Calculated properties

We ran DFT-HSE06 on LiAg2Si (Fm-3m) (on the lattice of LiCu2Si) and found that its lowest Γ-point phonon frequency excluding acoustic modes (imaginary reported as negative) is 176.3 1/cm.
When LaOsH6 (R-3m) is calculated with DFT-PBEsol, the bulk modulus K is 63 GPa.
When Mg4AsPN6 (Cm) is calculated with r2SCAN+D3(BJ), the V/N is 11.2 A^3/atom.
We ran DFT-r2SCAN on hexagonal delafossite YCuO2 (under 2.5 GPa pressure) (remark: without LO-TO splitting) and found that its ω_max(Γ) is 754 1/cm.
We ran Stillinger-Weber (force field) on CdHg5S4Te2 (P3m1) and found that its single-crystal elastic constant C44 is 18.72 GPa, its Poisson's ratio (Voigt–Reuss–Hill average) is 0.343, its longitudinal wave velocity of the polycrystalline aggregate is 3.274 km/s, its v_t (polycrystal) is 1.601 km/s and its Θ_D (elastic) is 177.3 K.
We ran DFT-PBEsol on HfRhPdSn (F-43m) and found that its lowest Γ-point phonon frequency excluding acoustic modes (imaginary reported as negative) is 67.51 1/cm.
When Sr2Hf3O8 (C2/m) (at 3 GPa) is calculated with DFT-r2SCAN, the lattice parameter a is 11.71 angstrom, the lattice parameter b is 6.477 angstrom, the c is 5.421 angstrom, the ρ is 7.246 g/cm^3, the avg. NN distance r_NN is 2.115 angstrom and the min. Hf–1NN distance is 2.030 angstrom.
We ran DFT-PBEsol on YLaAl2Si2 (P-3m1) (same cell size and shape as CaLaAl2Si2) and found that its resistivity ρ at 300 K is 25.9 micro-ohm cm.
We ran DFT-HSE06 on B3 beryllium telluride and found that its theoretical direct band gap is 4.498 eV. Experiment gives it a smallest direct gap of 4.1 eV (zinc blende, 300 K, optical reflection).
When Pt2CuAl (Cmmm) is calculated with DFT-HSE06, the electronic DOS in a window of about ±0.2 eV centered on the Fermi energy is 0.213 states/eV per atom, the average v_F is 10.36 10⁵ m/s and the E − E(I4/mmm) is 57.19 meV per atom.
When CaIr2SiGe (I4mm) (+1% (100) biaxial strain) is calculated with DFT (LDA), the electronic DOS in a window of about ±0.2 eV centered on the Fermi energy is 0.280 states/eV per atom, the E_strain is 2.869 meV per atom and the mean in-plane normal stress in the tension-positive convention is 2.650 GPa.
When wurtzite zinc sulphide (sheared by +1.5% between the [0001] and [11-20] axes) is calculated with Stillinger-Weber (force field), the E_strain is 0.284 meV per atom and the σ_shear is 0.306 GPa.